Calculated properties

PBEsol on HSE06 geometries predicts that the v_N–Zn_Al pair in aluminum nitride (AlN) (charge +1, spin 1/2, about Cs symmetry, nucleus: Al with 4 N at 1.87 to 1.92 Å, 2.99 Å from the atom with the most spin, mean of 2 alike) (remark: the sign means little, as η is near 1) has a quadrupole coupling eQVzz/h of ²⁷Al of -3.09 MHz.